Computed values

ZrO2(-111) (monoclinic, hydroxylated, bridging OH at 4.5 nm⁻²), surface Zr atom (bonded to 6 O; 1.8 Å below the adsorbate-free surface's top heavy atom) beside intact adsorbed Ta(NMe2)5, areal coverage of 0.75 per square nanometer; r2SCAN+rVV10 (remark: at best metastable, as a reacted form is lower; a bond of the surface opens); shortest bond length Zr-O: 2.08 Å; longest bond length Zr-O: 2.17 Å